r2SCAN molecular dynamics gives the recoil ejection of C from the surface of bare 4H-SiC(11-20) (one trajectory with 17.77 eV imparted along the outward normal to C lying 1.56 Å below the uppermost atom and held to the surface by 4 C-Si bonds, 1.07 nm² surface cell at 0 K) a magnetic moment within the C's atomic spheres (at 3.26 fs) of 0.00 μB, a magnetic moment within the C's atomic spheres (at 6.99 fs) of 0.00 μB, a magnetic moment within the C's atomic spheres (at 11.15 fs) of 0.00 μB, a magnetic moment within the C's atomic spheres (at 16.76 fs) of 0.00 μB, a magnetic moment within the C's atomic spheres (at 23.16 fs) of 0.50 μB and a magnetic moment within the C's atomic spheres (at 29.9 fs) of 0.64 μB.